Calculated properties

Q: What does r2SCAN meta-GGA give for a C interstitial (C_i) in monoclinic ZrO2 [No. 14] (net spin 0 μB at charge +4 and 1 μB at charge +3, in a metastable form at charge +3) (remark: one charge is never the lowest (negative U))?
A: The mass-weighted displacement ΔQ between the charge states (+4/+3) is 2.35 amu^½ Å and the largest displacement of an atom between the charge states (+4/+3) is 0.27 Å.

Task: estimate the r2SCAN ΔSCF on r2SCAN+rVV10 geometries result for a C atom (bonded to 2 F and 2 C; one of 4 alike) of intact adsorbed octafluorocyclobutane on bare AlN (10-10) substrate (coverage 1.08 per nm²) (remark: not checked against measurements; less sure, as electrons probably drifted into a level that the hole pulls down).
Answer: core-level C 1s binding-energy shift (relative to C bonded to 2 F and 2 C in gaseous C4F8) -0.70 eV and final-state (screening) part of the C 1s shift (relative to C bonded to 2 F and 2 C in gaseous C4F8) -1.33 eV

Task: estimate the HSE06 hybrid DFT result for Rh incorporated on the Ge sublattice (Rh_Ge) in rutile GeO2 (charge 0, spin 1/2, about D2h symmetry, nucleus: O with 2 Ge at 1.88 Å and 1 Rh at 1.93 Å, 1.93 Å from the atom with the most spin, mean of 2 alike).
Answer: principal ¹⁷O hyperfine value (smallest in size) 7.73 MHz, principal ¹⁷O hyperfine value (middle in size) 8.64 MHz, principal ¹⁷O hyperfine value (largest in size) -38.3 MHz and core-polarization part of the isotropic ¹⁷O hyperfine coupling 12.3 MHz

Q: What does rev-vdW-DF2 give for the band of the antisymmetric Si-C stretch of CH3 bonded to Ru and Si (one mode per cell) at the reacting site after the step SiHMe3 → SiMe3* + H* on pristine Ru(0001) slab (1.0 nm² cell) (remark: such values missed their lab check in r2SCAN+rVV10; the product may have lower forms)?
A: The harmonic wavenumber is 601 cm-1.

Q: What does HSE06-D3(BJ)//r2SCAN+rVV10 give for the reaction SiH(NMe2)3 → SiH(NMe2)2* + NMe2* (dissociative adsorption) on bare wz-ZnO(10-10) surface (1.34 nm² cell) (remark: not checked against measurements)?
A: The adsorption energy before reaction (negative if bound) is -2.43 eV, the reaction energy (from the separated reactants to the product) is -2.12 eV and the reaction energy (from the separated reactants to the product, at the best site found) is -2.65 eV.

Task: estimate the r2SCAN meta-GGA result for C-doped AlAs (F-43m, 3.4×10²⁰ cm⁻³, 1.56% of Al sites substituted) (periodic array of neutral dopants, at the undoped r2SCAN lattice, no spin-orbit coupling) (remark: not checked against measurements).
Answer: share of the conduction band edge on C 2.9 % and spin splitting of the conduction band edge (minority minus majority) 0.013 eV

Task: estimate the r2SCAN meta-GGA result for a Zn atom (with a share of the trapped electrons; neighbours O at 1.98, 2.06 and 2.13 Å; nearest metal Ga at 2.44 Å; 1.72 Å from the defect) at an O vacancy holding one H (charge -1; as H on metal; the missing O was bonded to 2 Ga and 2 Zn; nearest metals Ga at 1.6 Å, Zn at 1.7 Å, Zn at 2.0 Å, Ga at 2.5 Å and Zn at 3.4 Å) in amorphous InGaZnO4 quenched at 3 K/ps (remark: not checked against measurements; a learned potential made the glass; it may ionize in a larger cell; metals trap two of the electrons, and in HSE06 such forms are almost never as stable as charge +1; without the cell's charged background, about 0.2 eV higher per unit of positive charge; with the core hole its sign may differ).
Answer: initial-state Zn 1s binding-energy shift (relative to its element's mean in the defect-free film) 0.56 eV and initial-state Zn 1s binding-energy shift (relative to the same atom without the defect) 0.29 eV

Task: estimate the HSE06 hybrid DFT result for Re on Si's site in 4H-SiC [P63mc] (4H polytype, charge 0, spin 1/2, on the hexagonal site of Si, about Cs symmetry, nucleus: C with 3 Si at 1.86 to 1.87 Å and 1 Re at 2.01 Å, 2.01 Å from the atom with the most spin) (remark: a mean over unlike nuclei or directions).
Answer: isotropic ¹³C hyperfine coupling a -11.6 MHz, axial ¹³C hyperfine coupling b (A∥ = a + 2b) 2.85 MHz, net spin on the atom (in its Voronoi cell) 0.032 electrons, net s spin on the atom (in its PAW sphere) -0.002 electrons and net p spin on the atom (in its PAW sphere) 0.003 electrons

Task: estimate the rev-vdW-DF2 on r2SCAN+rVV10 geometries result for the reaction Si-H + H2S → Si-SH + H2 of one molecule with one Si-H bond in a-Si:H with C_H = 10 at.% (simulation cell: H12Si108) (at one 1.49 Å bond picked as typical, with the attacked Si bonded to 1 H and 3 Si, and the leaving H to 1 Si) (remark: barely checked against measurements; a learned potential made the glass; other bonds change too; some cells of the glass have a lower form; probably about 0.2 eV too low, to judge by coupled cluster on molecules).
Answer: transition-state energy (relative to the free gas and the empty glass) 1.74 eV

Task: estimate the RPBE on r2SCAN geometries result for V migration by the interstitial mechanism in WN [Pm-3m] (remark: not checked against measurements; a lower path may be missing).
Answer: migration barrier (in all three dimensions) 6.25 eV and solution energy at the highest saddle (against bulk V) 4.99 eV

Task: estimate the DFT (PBEsol) result for the band of the rock of CH3 bonded to Si (mixed with the antisymmetric Si-C stretch of CH3 bonded to Si; the 2nd highest in wavenumber of 3 such; 2 modes per cell) at the reacting site after the step O-H* + SiMe3(NMe2) → O-SiMe3* + HNMe2 on α-quartz SiO2(10-10) with a vicinal silanol density of 7.6 nm⁻² (1.3 nm² cell) (remark: such values missed their lab check in r2SCAN+rVV10; the product may have lower forms).
Answer: harmonic wavenumber (intensity-weighted mean) 746 cm-1

Task: estimate the r2SCAN meta-GGA result for hydrogen interstitial defect in a-Sn-Zn-O, Sn/Zn = 2/1 (charge +1, as a hydroxyl whose O is bonded to Sn at 2.07 Å, Sn at 2.13 Å, with the next O 1.78 Å from H) (remark: a learned potential made the glass; this method's wavenumbers just missed their lab check).
Answer: harmonic O-H stretch wavenumber 3083 cm-1, O-H bond length 1.000 Å and Bader charge of H 0.63 e

Task: estimate the binary-encounter-Bethe (BEB) theory on G0W0 levels//ωB97X-D3(BJ) result for gaseous SnCl2(OiPr) (name: dichloro(isopropoxo)tin) (remark: not checked against measurements).
Answer: total electron-impact ionization cross section at 70 eV 20.9 Å², total electron-impact ionization cross section at 100 eV 20.2 Å², total electron-impact ionization cross section at 200 eV 15.7 Å², total electron-impact ionization cross section at 500 eV 9.10 Å² and total electron-impact ionization cross section at 1000 eV 5.48 Å²

Task: estimate the BEEF-vdW on rev-vdW-DF2 geometries result for an ordered monolayer of the thiol C18H38S (R-SH → RS* + H*, R = octadecyl, H* on a surface anion) on bare tetragonal SrTiO3(001), SrO-ended (4.95 molecules per nm², 3 per cell) (remark: this kind of calculation missed its lab check; such changes were mostly too negative; protons moved, so the layer isn't quite the equation's product).
Answer: change in work function on coating (the step in the vacuum level, with no band bending) 2.01 eV

Task: estimate the LAK on r2SCAN geometries result for an O atom (bonded to 4 Zn; 3.04 Å from the defect) at an O vacancy (charge 0; the missing O was bonded to 4 Zn; nearest metals Zn at 1.6 Å, Zn at 1.8 Å, Zn at 1.8 Å, Zn at 2.2 Å and Zn at 2.7 Å) in amorphous indium zinc oxide with an atomic In:Zn ratio of 1:5 (remark: such values missed their lab check; a learned potential made the glass; it may ionize in a larger cell).
Answer: quadrupole coupling C_Q of ¹⁷O -3.39 MHz

Q: What does LAK on r2SCAN geometries give for an O atom (bonded to 2 Ga; 2.21 Å from the defect) at an O vacancy (charge +2; the missing O was bonded to 2 Ga and 1 Zn; nearest metals Zn at 2.2 Å, Ga at 2.7 Å, Ga at 3.3 Å, Ga at 3.5 Å and Zn at 3.5 Å) in amorphous gallium zinc oxide with an atomic Ga:Zn ratio of 2:1 (remark: such values missed their lab check; a learned potential made the glass)?
A: The quadrupole coupling C_Q of ¹⁷O is 4.35 MHz.

Q: What does r2SCAN meta-GGA give for Cd incorporated on the Al sublattice (Cd_Al) in AlRu [No. 221] (remark: not checked against measurements)?
A: The solution energy (against bulk Cd and bulk Al) is 3.13 eV.

Task: estimate the ωB97X-D3(BJ) result for the gas-phase abstraction channel Ni(tmeda)Cl2 + OH → Ni(CH3N(CH2)CH2CH2N(CH3)CH3)Cl2 + H2O (tmeda: tetramethylethylenediamine) (remark: spin-contaminated).
Answer: Hirshfeld charge on the Ni in the first product 0.20 e

Q: What does HSE06 hybrid DFT give for Ge on Si's site near the interface of pseudomorphic Si0.75Ge0.25 on Si(001) (0.7 Å into the Si from interface 1, at a site bonded to 4 Si, Fermi level at the VBM of Si0.75Ge0.25, against Ge and Si) (remark: one site in one model; not checked against measurements)?
A: The formation energy (charge 0) is 0.04 eV.

Q: What does r2SCAN meta-GGA give for Hf-substituted α-Ga2O3 (R-3c) ([Hf] = 1.3×10²¹ cm⁻³, 3.12% of Ga sites) (periodic array of neutral dopants, at the undoped r2SCAN lattice, no spin-orbit coupling) (remark: not checked against measurements)?
A: The Fermi level above the conduction band edge (undoped host with as many electrons in rigid bands) is 1.280 eV and the density of states at the Fermi level (undoped host with as many electrons in rigid bands) is 2e+21 per eV per cm³.

Task: estimate the HSE06-D3(BJ)//r2SCAN+rVV10 result for the reaction ZnEt* → Zn* + Et* (further dissociation; following ZnEt2 → ZnEt* + Et*; the grafted Zn is bonded to one Ge of the surface) on adsorbate-free Ge(100) reconstructed p(2×2) with buckled dimers (1.28 nm² cell) (remark: not checked against measurements).
Answer: activation barrier 0.50 eV and reverse barrier 0.88 eV

Task: estimate the RPBE ΔSCF on r2SCAN+rVV10 geometries result for a C atom (in a molecule with no bond to the surface; bonded to H, N and 2 C; one of 2 alike) of intact adsorbed SiH3(NiPr2) on pristine rhodium (111) substrate (coverage 1.01 per nm²) (remark: not checked against measurements; at best metastable, as a reacted form is lower).
Answer: core-level C 1s binding-energy shift (relative to C bonded to H, N and 2 C in gaseous SiH3(NiPr2), after adding the adsorbate-free surface's work function) -1.27 eV

Task: estimate the r2SCAN-D4//ωB97X-D3(BJ) result for the product adduct of the vapor-phase abstraction step WCl6 + GeH3 → WCl5 + GeH3Cl (doublet) (remark: not checked against measurements; strong spin-orbit coupling is left out).
Answer: enthalpy at 298 K relative to the separated reactants -177.2 kJ/mol

Q: What does r2SCAN meta-GGA give for a Ga atom (bonded to 4 O; 3.34 Å from the defect) at an O vacancy holding one H (charge +1; as H on metal; the missing O was bonded to 2 Ga and 1 Zn; nearest metals Ga at 1.8 Å, Ga at 1.9 Å, Zn at 2.6 Å, Zn at 2.9 Å and Ga at 3.3 Å) in amorphous gallium zinc oxide with an atomic Ga:Zn ratio of 1:1 (remark: such values missed their lab check; a learned potential made the glass)?
A: The quadrupole coupling C_Q of ⁷¹Ga is 30.7 MHz and the field-gradient asymmetry η is 0.52.

Task: estimate the LDA on r2SCAN+rVV10 geometries result for a freestanding ZrO2 membrane with (111) faces and 6 cation layers, derived from the polar oIII polymorph (Pca2_1) (polar axis c, with 1 × (OH⁻ added on the positive face and H⁺ added on the negative face), doped with 1 Sr for Zr and 1 O vacancy per 46 Å² cell, dopants in the outermost cation layer at the polarization's positive face) (remark: the same calculation in r2SCAN+rVV10 missed its lab check; includes a lasting rearrangement of the host; the doped film is only metastable with the dopants in the middle).
Answer: segregation energy from the film's middle (negative if favorable) -2.937 eV per Sr

Q: What does HSE06 hybrid DFT give for the Ge-Si pair (Ge_Si–Si_i) in Si (net spin 0 μB at charge +2 and 1 μB at charge +1) (remark: one charge is never the lowest (negative U); such energies were too low in their lab check)?
A: The vertical photoionization energy (electron release from charge +1) is 0.78 eV and the vertical emission energy if radiative (hole capture at charge +1) is 0.36 eV.

Task: estimate the HSE06 hybrid DFT result for Sr on Hf's site next to Ta on Hf's site in HfO2 [Pca21] (charge 0, spin 1/2, about C1 symmetry, nucleus: Ta with 7 O at 1.85 to 2.27 Å, part of the defect, 3.71 Å from the atom with the most spin) (remark: transition-metal guests' couplings missed their lab check; this charge is never the stable one; the PAW potential made test molecules' isotropic parts too large; the electron may be partly the host's own; the isotropic part lacks core polarization; in a test radical the isotropic part was over 25% off the all-electron value).
Answer: principal ¹⁸¹Ta hyperfine value (smallest in size) -0.12 MHz, principal ¹⁸¹Ta hyperfine value (middle in size) -0.45 MHz and principal ¹⁸¹Ta hyperfine value (largest in size) -0.53 MHz

Q: What does r2SCAN+rVV10 give for the reaction Hf(tfac)* + F* + Htfac(g) → Hf(tfac)2* + HF(g) (tfac = trifluoroacetylacetonate) at a top Hf atom (originally bonded to 6 F; already out on the surface, 6.3 Å from its lattice site) on fluorinated monoclinic HfO2(-111), with 18.3 F per nm² (in a rebuilt form of the surface, 1.31 nm² cell) (remark: not checked against measurements; crowded by its periodic images; the surface has many rebuilt forms, and lower ones may exist; the surface is metastable, as it has a lower form)?
A: The reaction energy of the ligand's uptake is -0.62 eV.

Q: What does HSE06 hybrid DFT give for a Ru interstitial (Ru_i) in orthorhombic ZrPbO3 (remark: a lower state may be missing; less sure for a partly filled d or f shell; a charge may not be stable; the host's gap is unsure; this method missed its lab check)?
A: The transition level above valence band (-2/-4) is 3.70 eV and the transition level below conduction band (-2/-4) is 0.22 eV.

Task: estimate the ωB97M-V//ωB97X-D3(BJ) result for gaseous W(CO)5(NMe3) (name: pentacarbonyl(trimethylamine)tungsten) (remark: not checked against measurements).
Answer: vertical electron affinity 0.23 eV, adiabatic electron affinity 0.66 eV and anion vertical detachment energy 1.08 eV

Q: What does r2SCAN+rVV10 give for m-Hf0.5Zr0.5O2 in P21/c with Se replacing anions on 6.25% of anion sites (stress-free, one quasi-random Hf16Zr16O60Se4 cell)?
A: The effective coordination number of Hf is 6.7, the mean bond length of Hf is 2.143 Å, the effective coordination number of Zr is 6.2, the mean bond length of Zr is 2.159 Å, the effective coordination number of O is 3.4 and the mean bond length of O is 2.147 Å.

Task: estimate the r2SCAN + T-matrix result for La incorporated on the Si sublattice (La_Si) in beta-Si3N4 (charge -1, La relaxed off the site, like an interstitial beside a vacancy) (remark: not checked against measurements; the defect's scattering is probably a little low; a charged defect's resonance can depend on the cell's size; this method makes the pure crystal's conductivity far too high).
Answer: lowest resonant phonon-scattering frequency (sharp or broad, from the scattering phase shifts) 2.3 THz